Computed values

Q: What does PBEsol give for BaRh2Si2 [I4/mmm]?
A: The heat of formation is -0.89 eV per atom.